Computed values

1. bare, unpassivated (-111) surface of the monoclinic polymorph of HfO2, surface Hf atom (bonded to 6 O, and to N of the adsorbate; 0.9 Å below the adsorbate-free surface's top heavy atom) beside reacted SiMe2(NMe2)2 (split into C4H12NSi (on Hf and O) and C2H6N (on Hf)), adsorption density 0.76 nm⁻²: HSE06 ΔSCF on r2SCAN+rVV10 geometries (remark: its lab check passed, but had no case like this; other products may be lower; less sure for a transition metal in a compound) Hf 4f7/2 chemical shift referenced to the substrate's own Hf 4f7/2 line 0.31 eV